- gas-phase reaction CH3CH(CH3)CH3 → CH3C(CH3)CH3 + H: r2SCAN-D4//PBE0-D3(BJ) (remark: not checked against measurements) reaction enthalpy at 298 K 374.7 kJ/mol
- the gas-phase dissociative electron attachment e⁻ + InHEt → InEt⁻ + H: r2SCAN-D4//ωB97X-D3(BJ) (remark: not checked against measurements) 0 K thermochemical limit for the reaction 1.21 eV
- gas-phase dissociative attachment (e + CF2ClCF2Cl → F + CF2ClCFCl⁻, anion made up of weakly associated fragments), parent molecule: 1,2-dichlorotetrafluoroethane: B2GP-PLYP-D3(BJ)//ωB97X-D3(BJ) (remark: not checked against measurements) 0 K thermochemical limit for the reaction 2.28 eV
- clean AlN(0001) (2×2) Al-adatom surface, reaction H2O(g) → OH* + H* (dissociative adsorption; OH goes to the Al rest atom and H to the Al adatom) at an adatom and the nearest rest atom (bare Al and bare Al), slab area 1.00 nm² per cell: transition-state theory on RPBE//r2SCAN+rVV10 (remark: r2SCAN+rVV10 missed its lab check on barriers) decadic logarithm of the unimolecular rate constant (s⁻¹) for reaction of the adsorbed complex at 1100 °C 12.4, decadic logarithm of the unimolecular rate constant (s⁻¹) for reaction of the adsorbed complex at 1350 °C 12.6
- Si-terminated TiSi(210) slab with CH3Cl adsorbed (bulk axes b < c < a): detailed balance with unit sticking on r2SCAN+rVV10//rev-vdW-DF2 (remark: the same calculation in rev-vdW-DF2 missed its lab check on binding energies) log10 k_des(200 °C) in s⁻¹ 7.7, log10 k_des(300 °C) in s⁻¹ 8.9, log10 k_des(400 °C) in s⁻¹ 9.8
- surface dissociation step HCHO* + * → CH2* + O* on Al/Sc-terminated Al3Sc(111): rev-vdW-DF2 (remark: this method missed its lab check) barrier height from the adsorbed reactant to the transition state 0.66 eV, TS energy vs. gas-phase reactant -1.54 eV
- β-Si3N4(0001) surface with 6.0 NH2/nm² and 6.0 NH/nm², reaction N-H* + CoCp2 → N-Co(C5H5)* + CpH (first ligand exchange), periodic surface cell, 1.50 nm²: transition-state theory on HSE06-D3(BJ)//r2SCAN+rVV10 with a ωB97M-V cluster correction (remark: r2SCAN+rVV10 missed its lab check on barriers; a spin crossing wasn't calculated; its electronic state is in doubt) log k (base 10, s⁻¹) referenced to the adsorbed state, T = 100 °C -16.3, log k (base 10, s⁻¹) referenced to the adsorbed state, T = 200 °C -10.3, log k (base 10, s⁻¹) referenced to the adsorbed state, T = 300 °C -6.4, log k (base 10, s⁻¹) referenced to the adsorbed state, T = 400 °C -3.6
- gas-phase dissociative electron attachment e⁻ + Si(vinyl)Cl3 → SiCl3⁻ + C2H3: B2GP-PLYP-D3(BJ)//ωB97X-D3(BJ) (remark: not checked against measurements) 0 K thermochemical limit for the reaction 1.43 eV
- gaseous [Ga(OH)3]2: PBE0-D3(BJ) total dipole moment 0.00 D, highest occupied molecular orbital (HOMO) energy -8.71 eV, theoretical HOMO/LUMO gap, ΔEH-L 7.40 eV, E_ZPE 220.2 kJ/mol, standard molar entropy S°_m(298 K) 474 J/(mol K), harmonic wavenumber of the strongest infrared band 896 cm-1
- clean, distorted cubic TaN(100) surface, surface Ta atom (bonded to 5 N, and to F of the adsorbate; 0.6 Å below the adsorbate-free surface's top heavy atom; one of 4 alike) beside intact adsorbed MoF6, surface concentration Γ = 0.65 nm⁻²: r2SCAN ΔSCF on r2SCAN+rVV10 geometries (remark: its lab check passed, but had no case like this; the thin slab distorts; the surface is metastable, as it has a lower form; the slab is probably too thin, so it may be 0.4 eV off; at best metastable, as a reacted form is lower) Ta 4f7/2 core-level shift with respect to the substrate line 0.12 eV, initial-state term of ΔEB(Ta 4f7/2) relative to the substrate line -0.04 eV, Ta 4f7/2 final-state shift vs. the substrate line 0.16 eV
- amorphous Ga-Zn mixed oxide with a molar Ga-to-Zn ratio of 1:2, O atom (bonded to 1 Ga and 3 Zn; to 1 Ga and 2 Zn without the defect; 3.02 Å from the defect) at an O vacancy (charge 0; the missing O was bonded to 4 Zn; nearest metals Zn at 1.5 Å, Zn at 1.5 Å, Zn at 1.8 Å, Ga at 2.9 Å and Zn at 3.0 Å): HSE06 on r2SCAN geometries (remark: such values missed their lab check; a learned potential made the glass) nuclear quadrupole coupling constant C_Q of ¹⁷O 2.21 MHz
- RhCl3/RhSi(011) (MnP-type, Si-terminated, axes b < a < c): r2SCAN+rVV10//rev-vdW-DF2 (remark: the same calculation in rev-vdW-DF2 missed its lab check; some starts fell apart, so it may be short-lived) E_ads (negative if bound) -4.97 eV, formation energy relative to Rh(s), HCl(g) and H2(g) -2.36 eV
- Al- and W-codoped o-ZrO2 (Pca2₁), Al at 6.25% and W at 3.12% of the cation sublattice, cell and ions relaxed to zero stress, single Zr29Al2WO64 SQS cell: r2SCAN+rVV10 cell volume normalised by the number of cation sites 33.76 Å3, average polar anion displacement relative to the fluorite structure 0.222 Å
- Pca2_1 ZrO2 (010) slab in vacuum (6 cation layers), polar c axis, coverage of 3 H2O per 27 Å² on each face: PBEsol on r2SCAN+rVV10 geometries (remark: not checked against measurements) excess energy over the bulk monoclinic (P21/c) polymorph and free H2O molecules at 0 K -105.1 meV per cation, parent-crystal ΔE vs. bulk monoclinic (P21/c) 52.3 meV per cation
- reaction Rh(MeCp)(chd)* + O* → Rh(cyclo[C(CH2)CHCHCHCH])(chd)* + OH* on Rh(111), chd: 1,3-cyclohexadiene: RPBE//rev-vdW-DF2 (remark: this method puts whole depositions too far uphill) reaction energy at infinite separation of the adsorbed species -0.74 eV
- monoclinic HfO2 (No. 14), N–N complex (N_i–N_i), minimum-energy configuration at every charge state: HSE06 (remark: not checked against measurements) ε(+2/0) − E_VBM at ΔV/V = -1.5% (hydrostatic) 1.899 eV, ε(+2/0) − E_VBM at ΔV/V = +1.5% (hydrostatic) 1.978 eV, thermodynamic transition level ε(+2/0) relative to the valence band maximum under -2% biaxial strain in the (001) plane 1.902 eV, thermodynamic transition level ε(+2/0) relative to the valence band maximum under +2% biaxial strain in the (001) plane 1.973 eV, (+2/0) charge transition level above the VBM at -1% strain under uniaxial stress along [100] 1.928 eV, (+2/0) charge transition level above the VBM at +1% strain under uniaxial stress along [100] 1.932 eV